DFT results

Calculations on the protolytic cleavage of a ligand from TaF5 by CH3CH(CH3)OH yielding Ta(CH3CH(CH3)O)F4 and HF in the gas phase with ωB97M-V//ωB97X-D3(BJ) yield an Eckart tunnelling factor κ at 100 °C for the highest TS of 1, an Eckart tunnelling factor κ at 200 °C for the highest TS of 1, an Eckart tunnelling factor κ at 300 °C for the highest TS of 1 and an Eckart tunnelling factor κ at 400 °C for the highest TS of 1. With ωB97M-V//ωB97X-D3(BJ), we obtain for the gas-phase reaction WF6 + cyclo[OSiH2OSiH2OSiH2] → W(OSiH2OSiH2OSiH2F)F5 (second reactant: a molecular model of a siloxane ring of three Si; surface modeled: silica) an Eckart tunnelling factor κ at 100 °C for the highest TS of 1, an Eckart tunnelling factor κ at 200 °C for the highest TS of 1, an Eckart tunnelling factor κ at 300 °C for the highest TS of 1 and an Eckart tunnelling factor κ at 400 °C for the highest TS of 1. Calculations on the gas-phase protolysis Al(CH3CH(CH3)O)(CH3)2 + HCl → Al(CH3CH(CH3)O)(CH3)Cl + CH4 with ωB97M-V//ωB97X-D3(BJ) yield an Eckart tunnelling factor κ at 100 °C for the highest TS of 1.3, an Eckart tunnelling factor κ at 200 °C for the highest TS of 1.2, an Eckart tunnelling factor κ at 300 °C for the highest TS of 1.1 and an Eckart tunnelling factor κ at 400 °C for the highest TS of 1.1. With ωB97M-V//ωB97X-D3(BJ), we obtain for the gas-phase reaction HCl + Si(OCH3)(OSiH3)3 → Si(OH)(OSiH3)3 + CH3Cl (second reactant: a molecular model of a methoxy group; surface modeled: silica) an Eckart tunnelling factor κ at 100 °C for the highest TS of 1.3, an Eckart tunnelling factor κ at 200 °C for the highest TS of 1.1, an Eckart tunnelling factor κ at 300 °C for the highest TS of 1.1 and an Eckart tunnelling factor κ at 400 °C for the highest TS of 1.1.